Task: estimate the PET-MAD-S 1.6 (machine-learned potential) result for SrMg4Ag2 in P42/mnm.
Answer: elastic stiffness constant C$_{44}$ 29.88 GPa, VRH Poisson's ratio 0.287, polycrystalline longitudinal sound velocity 4.217 km s⁻¹, shear sound speed (polycrystalline) 2.305 km s⁻¹ and θ$_{D}$ from the mean sound velocity 266.4 K

Q: What does SevenNet-l3i5 (machine-learned potential) give for Ag$_{2}$Au$_{2}$Sr in I4/mmm, tetragonal?
A: The elastic stiffness constant C$_{44}$ is 20.82 GPa, the VRH Poisson's ratio is 0.384, the polycrystalline longitudinal sound velocity is 3.020 km s⁻¹, the shear sound speed (polycrystalline) is 1.311 km s⁻¹ and the θ$_{D}$ from the mean sound velocity is 154.2 K.